First-principles data

La5FeRe3O16 [P-1] / r2SCAN+U / sizes of spin moments (with spin-orbit coupling, Fe) 3.43 μB / net spin moment (with spin-orbit coupling) 2.05 μB per formula unit
double perovskite Ca2NiOsO6 / r2SCAN+U / sizes of spin moments (with spin-orbit coupling, Ni) 1.65 μB / sizes of spin moments (with spin-orbit coupling, Os) 0.80 μB / net spin moment (with spin-orbit coupling) 0.10 μB per formula unit
Ba2EuI6 [#189] / r2SCAN+rVV10 / sizes of spin moments (with spin-orbit coupling, Eu) 6.93 μB / net spin moment (with spin-orbit coupling) 6.98 μB per formula unit
Na2PuSnCl8 [#10] / r2SCAN+rVV10 / sizes of spin moments (with spin-orbit coupling, Pu) 3.96 μB
PbFeIn2O6 [#146] / r2SCAN+U / sizes of spin moments (with spin-orbit coupling, Fe) 3.94 μB / net spin moment (with spin-orbit coupling) 4.10 μB per formula unit
TlPuSe2 [R-3m] / r2SCAN+rVV10 / sizes of spin moments (with spin-orbit coupling, Pu) 4.65 μB
Bi2MgRuO6 [#14] / r²SCAN / sizes of spin moments (with spin-orbit coupling, Ru) 1.06 μB
KLiPaSe3 [#63] / r2SCAN+rVV10 / sizes of spin moments (with spin-orbit coupling, Pa) 0.90 μB
Y4CoBi [C2/c] / r²SCAN / sizes of spin moments (with spin-orbit coupling, Y) 0.11 μB / sizes of spin moments (with spin-orbit coupling, Co) 1.18 μB
TlAgFe2I8 [C2/m] / r2SCAN+U+rVV10 / sizes of spin moments (with spin-orbit coupling, Fe) 3.78 μB
Li2Fe3SbO8 [P63mc] / r2SCAN+U / sizes of spin moments (with spin-orbit coupling, Fe) 3.94 μB
Cs2Np2(PO4)F7 [#14] / r2SCAN+U / sizes of spin moments (with spin-orbit coupling, Np) 2.46 μB / net spin moment (with spin-orbit coupling) 5.74 μB per formula unit
Tl3Pb2USe6 [#12] / r2SCAN+rVV10 / sizes of spin moments (with spin-orbit coupling, U) 1.25 μB
Na3PuTi2Te6 [#12] / r2SCAN+rVV10 / sizes of spin moments (with spin-orbit coupling, Pu) 4.71 μB / sizes of spin moments (with spin-orbit coupling, Ti) 1.01 μB / net spin moment (with spin-orbit coupling) 6.87 μB per formula unit
W3MnB4 [Pmm2] / r²SCAN / sizes of spin moments (with spin-orbit coupling, Mn) 2.51 μB / net spin moment (with spin-orbit coupling) 2.64 μB per formula unit
AgHfCl6 [#12] / r2SCAN+rVV10 / sizes of spin moments (with spin-orbit coupling, Ag) 0.36 μB